Computed values

- CdGaSbTe (space group R3m): PET-OMAD-S (machine-learned potential) volume 31.3 Å³/atom